We ran optB88-vdW//rev-vdW-DF2 on Ir(CO)3 on Ir(211) (remark: the same calculation in rev-vdW-DF2 missed its lab check) and found that its formation energy (against Ir(s), CH4(g), H2O(g) and H2(g)) is 2.27 eV.

When CH2CNHCH on Rh(111) is calculated with r²SCAN+rVV10//rev-vdW-DF2 (remark: the same calculation in rev-vdW-DF2 missed its lab check; the slab's lower magnetic state isn't used), the formation energy (against CH4(g), NH3(g) and H2(g)) is 3.42 eV.

When TiCp(NH)Cl adsorbed on N/Ti-terminated TiN(100) is calculated with rev-vdW-DF2 (remark: this method missed its lab check), the formation energy (against Ti(s), CH4(g), HCl(g), NH3(g) and H2(g)) is 1.01 eV.

When molecular H2 at an interstitial site in a-InGaZnO4 (avg. of sites next to voids, EC − EF = 0, ref. H2(g)) is calculated with HSE06 (remark: a learned potential made the glass; not checked against measurements), the formation energy (charge 0, where H2 stays whole) is 0.20 eV.

We ran RPBE//rev-vdW-DF2 on Ta((CH3)3CNH)N adsorbed on N-terminated ε-TaN(10-11) (remark: the same calculation in rev-vdW-DF2 missed its lab check) and found that its formation energy (against Ta(s), CH4(g), NH3(g) and H2(g)) is 2.39 eV.

We ran r²SCAN+rVV10//rev-vdW-DF2 on Zr(CH2)(CH3)Cp2 adsorbed on Si-terminated ZrSi2(021) (axes c < a < b) (remark: the same calculation in rev-vdW-DF2 missed its lab check) and found that its formation energy (against Zr(s), CH4(g) and H2(g)) is 10.44 eV.

We ran RPBE//rev-vdW-DF2 on Mo(CH3C(O)CC(CH3)O) on the Mo(110) surface (remark: the same calculation in rev-vdW-DF2 missed its lab check) and found that its formation energy (against Mo(s), CH4(g), H2O(g) and H2(g)) is 6.04 eV.

When substitutional Cl at the O site in a-InGaZnO with In:Ga:Zn = 1:3:6 (in place of an O atom that was bonded to Ga at 1.82 and 1.83 Å and Zn at 1.98 Å, Fermi level at the bottom of the conduction band, with 1/2 Cl2 and 1/2 O2 as references) is calculated with HISS (remark: a learned potential made the glass; not checked against measurements; one site in one model; the ion has left its site, so it's more like an interstitial near a neutral vacancy), the formation energy (charge -1) is 2.88 eV.

When CH on the Mo/Si-terminated (110) surface of tetragonal MoSi2 is calculated with rev-vdW-DF2 (remark: this method missed its lab check), the formation energy (against CH4(g) and H2(g)) is 0.30 eV.

We ran r2SCAN on Si2N2O/Si(001) interface with a nearby nitrogen vacancy (4.6 Å into a-Si2N2O from interface 2, 3 Si neighbors, EF = E_VBM(Si), N2 molecule reference) (remark: one site in one model; not checked against measurements) and found that its formation energy (charge +1) is 1.41 eV, its formation energy (charge 0) is 3.00 eV and its formation energy (charge -1) is 3.60 eV.

We ran rev-vdW-DF2 on CH2CCHC on the silicon-terminated PtSi(011) surface, Miller index referred to axes b < a < c (remark: this method missed its lab check) and found that its formation energy (against CH4(g) and H2(g)) is 5.64 eV.

We ran r²SCAN+rVV10//rev-vdW-DF2 on CCCC surface species on an Al3Ta(110) slab with aluminum termination (remark: the same calculation in rev-vdW-DF2 missed its lab check) and found that its formation energy (against CH4(g) and H2(g)) is 8.55 eV.

When CH3C(C)CH2 adsorbed on Ru(10-15) is calculated with rev-vdW-DF2 (remark: this method missed its lab check), the formation energy (against CH4(g) and H2(g)) is 2.12 eV.

When CFCCHC(CF2)O adspecies on the Al termination of CuAl2(001) (theta phase) is calculated with RPBE//rev-vdW-DF2 (remark: the same calculation in rev-vdW-DF2 missed its lab check), the formation energy (against H2O(g), CH4(g), HF(g) and H2(g)) is 9.32 eV.

When amorphous In-Zn-O (In:Zn = 1:3) containing one interstitial O2 molecule (site adjoining a void, optimized at q = 0 to O2 of spin multiplicity 3, one O with no M–O bond, the other with a 2.30 Å bond to Zn, εF at the CBM, chemical potential set by O2 gas) is calculated with HSE06 (relaxed in HSE06) (remark: a learned potential made the glass; not checked against measurements, and a related check on crystals missed; without dispersion; one site in one model), the formation energy (charge 0) is 1.52 eV, the formation energy (charge -1) is 0.93 eV and the formation energy (charge -2) is 0.56 eV.

We ran rev-vdW-DF2 on CH3CH(CH3)NCHCHNC(CH)CH3 adsorbed on Al/Co-terminated CoAl(110) (remark: this method missed its lab check) and found that its formation energy (against CH4(g), NH3(g) and H2(g)) is 6.14 eV.

We ran optB88-vdW//rev-vdW-DF2 on SiHI2 adsorbed on Ni/Si-terminated NiSi(111) precovered with 2.6 Si per nm² (1.16 nm² cell) (remark: the same calculation in rev-vdW-DF2 missed its lab check on clean surfaces) and found that its formation energy (against HI(g), SiH4(g) and H2(g)) is -2.43 eV.

We ran DD-PBE0 on a-In-Ga-Zn-O (In:Ga:Zn = 2:1:2) containing an F_i defect (fluoride when the charge is -1, F bridging Ga, Zn and Zn at 1.95, 1.95 and 2.25 Å respectively, Fermi level at the CB minimum, chemical potential set by ½F2) (remark: a learned potential made the glass; not checked against measurements; one site in one model; includes a lasting rearrangement of the glass) and found that its formation energy (charge -1) is -2.89 eV.

We ran RPBE//rev-vdW-DF2 on Cu(CH3N(CH3)CH2C(CH3)O) on the Cu(111) surface (remark: the same calculation in rev-vdW-DF2 missed its lab check) and found that its formation energy (against Cu(s), CH4(g), H2O(g), NH3(g) and H2(g)) is 6.64 eV.

When interstitial H near the interface of Si3N4 on the polar faces of GaN (5.4 Å into the GaN from interface 2, the N face, (000-1), of GaN against Si3N4, bonded to 1 Ga + 1 N at charge +1, bonded to 3 Ga at charge -1, Fermi level at the VBM of GaN, against H2 molecules) is calculated with HSE06 (remark: one site in one model; the H stays a proton, with its electrons on the stack's own atoms; not checked against measurements), the formation energy (charge 0) is 2.80 eV.

We ran HSE06 on interstitial carbon close to the interface of SiO2 with the (11-20) face of 4H-SiC (4.7 Å into the amorphous SiO2 from interface 1, bonded to 2 O + 1 Si at charge +2, bonded to 1 O + 2 Si at charge -2, Fermi level at the VBM of 4H-SiC, against graphite) (remark: one site in one model; not converged with the cell's size; not checked against measurements) and found that its formation energy (charge -1) is 7.21 eV and its formation energy (charge -2) is 10.80 eV.

We ran HSE06 (relaxed in HSE06) on interstitial F in non-crystalline In-Ga oxide of metal ratio In:Ga = 2:1 (fluoride site at q = -1, bond lengths F–Ga 1.98 Å and F–In 2.25 Å, EF at the CBM, referenced to ½F2) (remark: a learned potential made the glass; not checked against measurements; one site in one model; includes a lasting rearrangement of the glass) and found that its formation energy (charge -1) is -2.44 eV.

When Si2 adsorbed on Co/Si-terminated CoSi(100) is calculated with rev-vdW-DF2 (remark: this method missed its lab check), the formation energy (against SiH4(g) and H2(g)) is -0.93 eV.

When Rh(CH2CHCH) adsorbed on Al/Rh-terminated RhAl(110) is calculated with RPBE//rev-vdW-DF2 (remark: the same calculation in rev-vdW-DF2 missed its lab check), the formation energy (against Rh(s), CH4(g) and H2(g)) is 4.44 eV.